DFT results

crystal & space group & functional & C11 [GPa] & C12 [GPa] & C13 [GPa] & C33 [GPa] & C44 [GPa] \\
\hline
wurtzite AlP & P6$_{3}$mc, #186 & r2SCAN & 164 & 61.6 & 44.1 & 186 & 41.0 \\